Calculated properties

When Cr16Bi3Ag3TlNaO56 (I4, #79) is calculated with DFT-r2SCAN, the net magnetization is 0.00 Bohr magnetons per atom. We ran DFT-r2SCAN on Mo2Ni21B6 (Fm-3m) (remark: the magnetic order is undecided) and found that its net magnetization is 0.02 Bohr magnetons per atom. We ran vdW-DF-cx on BiS2 (Cmc2_1, #36) and found that its net magnetization is 0.00 Bohr magnetons per atom. When Al7Ir4Ru8Cs2Ge3Si2 (I4/mmm, #139) is calculated with r2SCAN+rVV10, the net magnetization is 0.00 Bohr magnetons per atom. We ran r2SCAN+U on Sr3Ti4O11 (Cccm) and found that its net magnetization is 0.00 Bohr magnetons per atom. We ran vdW-DF3-opt2 on vulcanite CuTe (Pmmn, #59) and found that its net magnetization is 0.00 Bohr magnetons per atom. We ran DFT-r2SCAN on Ga2Ni3Te2 (R-3m, #166) and found that its net magnetization is 0.00 Bohr magnetons per atom. When Ga2Zn4Ag5Cu (Pmm2, #25) is calculated with DFT-r2SCAN, the net magnetization is 0.00 Bohr magnetons per atom. When Ag15InAl16Te8S24 (P1) is calculated with HSEsol, the net magnetization is 0.00 Bohr magnetons per atom. When CuSi2O5 (P-1, #2) is calculated with r2SCAN+U+rVV10 (remark: the magnetic order is undecided), the net magnetization is 0.12 Bohr magnetons per atom. We ran DFT-r2SCAN on Y3Cd2Ga4Ge2 (P-3m1) and found that its net magnetization is 0.00 Bohr magnetons per atom. When Mg5RhPd5Pb (Pmmm) is calculated with DFT-r2SCAN, the net magnetization is 0.00 Bohr magnetons per atom. We ran DFT-HSE06 on LuLaO3 (R-3, #148) and found that its net magnetization is 0.00 Bohr magnetons per atom. We ran DFT-r2SCAN on TiHf2Sc3C4 (P-3m1, #164) (remark: the magnetic order is undecided) and found that its net magnetization is 0.03 Bohr magnetons per atom. We ran r2SCAN+rVV10 on Ba5Ge3O (P4/ncc, #130) (remark: the magnetic order is undecided) and found that its net magnetization is 0.18 Bohr magnetons per atom. We ran revTPSS on BaCuAs (P213) and found that its net magnetization is 0.00 Bohr magnetons per atom. When Ta12Y4O35Se (Cm, #8) is calculated with r2SCANh, the net magnetization is 0.00 Bohr magnetons per atom. When Ca7Y8Mn8GeNb8O48 (P1, #1) is calculated with DFT-r2SCAN, the net magnetization is 0.00 Bohr magnetons per atom. When Al4Be3N6 (P6_3/mmc, #194) is calculated with DFT-HSE06, the net magnetization is 0.00 Bohr magnetons per atom. We ran DFT-r2SCAN on ordered In0.5Al0.5Cl2 (P2_1/c, #14) and found that its net magnetization is 0.00 Bohr magnetons per atom. We ran DFT-r2SCAN on SnInScZnO6 (R3, #146) and found that its net magnetization is 0.00 Bohr magnetons per atom. We ran DFT-r2SCAN on pyrochlore-type TcPbO3 and found that its net magnetization is 0.50 Bohr magnetons per atom. When FePtP6 (Pn-3) is calculated with DFT-r2SCAN, the net magnetization is 0.00 Bohr magnetons per atom. We ran DFT-r2SCAN on Y4LaBaO8 (Amm2, #38) and found that its net magnetization is 0.00 Bohr magnetons per atom. We ran DFT-HSE06 on YLaO3 (Cm, #8) and found that its net magnetization is 0.00 Bohr magnetons per atom. We ran r2SCAN+rVV10 on ScSbS3 (P2_1/m, #11) and found that its net magnetization is 0.00 Bohr magnetons per atom. When Sr2CaF6 (P-3m1) is calculated with r2SCAN+rVV10, the net magnetization is 0.00 Bohr magnetons per atom. When B2TeO6 (P-3, #147) is calculated with DFT-r2SCAN, the net magnetization is 0.00 Bohr magnetons per atom. When Hf3Tl4O12 (P-1, #2) is calculated with DFT-r2SCAN, the net magnetization is 0.00 Bohr magnetons per atom. We ran DFT-r2SCAN on Li4CaGd2Al2N6 (C2/m) (remark: the magnetic order is undecided) and found that its net magnetization is 0.00 Bohr magnetons per atom. When LuLiO2 (I4_1/amd, #141) is calculated with DFT-r2SCAN, the net magnetization is 0.00 Bohr magnetons per atom. We ran r2SCAN+rVV10 on Cd3Ag2Br8 (R-3m, #166) and found that its net magnetization is 0.00 Bohr magnetons per atom.